Calculated properties

Compound & Symmetry & Functional & Complexity factor of the holes in HSE06 & Hole mass in HSE06, in the lightest direction [mₑ] & Hole mass in HSE06, in the heaviest direction [mₑ] & Least vertical distance from the holes' band to the next, near its edge, in HSE06 [eV] & Assured complexity factor of the holes in HSE06 & Assured density-of-states mass of the holes in HSE06 [mₑ] \\
\hline
CuGa$_{2}$AsTe$_{2}$ & I$\bar{4}$m2 & DFT-HSE06 & 0.7 & 0.31 & 0.50 & 0.11 & 0.7 & 0.28 \\